Computed values

Compound & Space group & Method & Lowest optical phonon frequency at Γ (imaginary shown as negative) [cm^-1] \\
\hline
CsHSe & R3m, rhombohedral & PET-OMAD-S (machine-learned potential) & 59.93 \\